First-principles data

* BaMnS5Y2 in I4/mcm: r2SCAN shifted to the HSE06 gap RI at 589 nm (polarization ⊥ c) 2.74, real part of the refractive index for E ∥ c at 589 nm 2.80
* Ga4Mg2Sc3 in C2/m: DFT (r2SCAN) closest Ga–Ga contact distance 2.57 angstrom, nearest-neighbour Mg–Ga distance 2.61 angstrom, nearest-neighbour Sc–Ga distance 2.94 angstrom
* Cl6OsSr in R-3m: r2SCAN+rVV10 computed bandgap energy 0.5 eV
* LaMgZn4 in P6/mmm: DFT (r2SCAN) bandwidth of hyperbolic dispersion 0.00 eV, average interband contribution to Im(ε) in the 800–2500 nm range 38
* As2Li2O8Th in P21/c: DFT (r2SCAN) single-crystal elastic constant C46 -0.6 GPa
* CdS4Tm2 thiospinel: DFT (r2SCAN) shear modulus μ 25.7 GPa, modulus of elasticity 68.8 GPa, lateral contraction ratio ν 0.34, calculated density 5.60 g/cm3, bulk modulus 71.6 GPa, universal anisotropy index A^U 0.55; vs lab value: density = 5.64 g/cm³ (spinel, X-ray density)
* CuPtTa2 in Pmm2: DFT (r2SCAN) DOS at E_F 0.63 per eV per atom
* Ge2Th in Cmcm: DFT (r2SCAN) imaginary part of the interband dielectric function at 0.5 eV 65, imaginary part of the interband dielectric function at 0.75 eV 57, imaginary part of the interband dielectric function at 1 eV 35, imaginary part of the interband dielectric function at 1.25 eV 30, imaginary part of the interband dielectric function at 1.5 eV 22, imaginary part of the interband dielectric function at 2 eV 19